LiNbSeO6 (R3, #146) by PET-OMat-S (machine-learned potential) → elastic constant C44 120.0 GPa, Poisson's ratio (Hill average) 0.185, longitudinal speed of sound in a polycrystal 7.324 km/s, transverse speed of sound in a polycrystal 4.555 km/s, elastic Debye temperature 674.7 K
Ga2B2AsPSb2 (C2) by HSE06 → volume 19.5 Å³ per atom